Calculated properties

formula, space group, case, theory, remark, result, observed
TiSnO₄, Pnc2, "ε_[010] = -2.4%, uniaxial", DFT-PBE, without LO-TO splitting, highest optical phonon frequency at Γ 761 cm^-1, -
Mg₃CTe, Pm3̄m, +1.6% (001) biaxial strain, DFT-PBEsol, doubtful, ε∞ (isotropic average) 12.16, -
Mg₂CdZnO₄, P4mm, -, DFT (LDA), -, DOS within ~0.2 eV of EF 0.039 states/eV per atom, -
alpha-SnSe, -, -, MACE-MPA-0 (machine-learned potential), doubtful: it includes the strain energy of another functional's geometry, formation energy from the elements -0.44 eV/atom, "formation enthalpy -88.7 kJ/mol, or -0.46 eV/atom (298.15 K)"
In₅PAs₄, R3m, -, PET-OMat-S (machine-learned potential), -, mean atomic volume 29.0 Å³ per atom, -
alabandite (MnS), -, -, DFT-PBE, not the ground state; doubtful, DOS within ~0.2 eV of EF 0.460 states/eV per atom; spin polarization P close to the Fermi level 9.01 %; Poisson's ratio νH in the Hill approximation 0.218; longitudinal acoustic velocity (polycrystalline average) 5.086 km s⁻¹, -
Ag5Cl4Br, I4/mmm, -, PET-OMat-S (machine-learned potential), -, lowest Γ-point phonon frequency excluding acoustic modes (imaginary reported as negative) 22.42 cm^-1, -
TaTiCSi, R3m, -, DFT-PBE, -, mean atomic volume 13.6 Å³ per atom, -
RuNbO₄, Cmmm, -, DFT (LDA), -, DOS within ~0.2 eV of EF 0.672 states/eV per atom; spin polarization P close to the Fermi level -35.28 %; highest spin moment of any atom 0.515 μB, -
LiYPCl, R3m, -, MACE-MPA-0 (machine-learned potential), doubtful: it includes the strain energy of another functional's geometry, formation energy from the elements -1.48 eV/atom, -
CoNiSi2, P21, -, r2SCAN+rVV10, -, DOS within ~0.2 eV of EF 0.400 states/eV per atom, -
PbO, -, free-standing 2D crystal, DFT-r2SCAN, -, conduction-band effective mass 0.41 m_0, -